First-principles data

DFT (r2SCAN) gives the (Va_O–Zr_Hf) defect complex in monoclinic HfO2 (O site with 4 Hf ligands, mean bond length 2.20 Å, net spin moment 1 μB when the charge is +1 and 0 μB when it is 0, metastable geometry at charge +1) a mass-weighted displacement ΔQ between the charge states (+1/0) of 2.71 amu^½ Å and a largest displacement of an atom between the charge states (+1/0) of 0.10 Å.